r2SCAN predicts that ZnNaK2H5 (I4/mcm, tetragonal) has an energy above hull of 62 meV/atom, a cohesive energy of 2.03 eV/atom and a density of 1.95 g/cm³.